Calculated properties

- clean ruthenium (0001) versus OH-terminated amorphous SiO2 (4.1 OH/nm²), initial uptake of bis(2,4-dimethylpentadienyl)ruthenium after the inhibitor acetylacetone (enol) (100 Pa; a full layer wherever it stays), precursor at 10 Pa: transition-state theory on optB88-vdW//r2SCAN+rVV10 (no better than guessing on published processes) (remark: r2SCAN+rVV10 missed its lab check on sticking probabilities; first steps on ideal surfaces, not a film's selectivity; one patch of a glass that a learned potential made; the slab has a lower form; this approach missed its lab check on selectivity; uptake on Ru(0001) may be too high; uptake on SiO2 is rough) log10 of the uptake selectivity for Ru(0001) over SiO2 (ratio of rates) at 250 °C -2.2, log10 of the uptake selectivity for Ru(0001) over SiO2 (ratio of rates) at 350 °C -2.4